- trigonal SnHf₂S₆ [No. 164], pressure: 0.5 GPa: M08-HX computed smallest direct gap 5.054 eV
- orthorhombic hafnium germanate (HfGeO₄) [No. 65]: DFT (r2SCAN) energy of formation -2.80 eV per atom
- tetragonal AlTiSb [No. 129]: DFT (r2SCAN) resistivity from phonons at 300 K (in the basal plane) 29.76 μΩ cm, resistivity from phonons at 300 K (along c) 83.33 μΩ cm, electron-phonon coupling constant λ 0.691, electrons' mean free path at 300 K 3.454 nm
- Al3As2Sb [Imm2]: r2SCAN+D4 (remark: doubtful) hole mass (harmonic mean over directions) 0.254 m_e
- tetragonal InPt₂Mg [No. 123]: DFT (r2SCAN) (remark: doubtful) mean Fermi velocity 9.505 10⁵ m/s
- monoclinic Be₂Cs₂Br₅Cl [No. 8]: DFT (r2SCAN) mean distance from Cl to its nearest neighbour 2.071 Å, mean distance from Br to its nearest neighbour 2.172 Å
- tetragonal Cr₅Mo₃ [No. 123]: DFT-PBEsol (remark: doubtful) density of states within about 0.2 eV of the Fermi level 0.677 states/eV per atom
- cubic InMg₇ [No. 225]: PET-MAD-S 1.6 (machine-learned potential) volume 22.7 Å³ per atom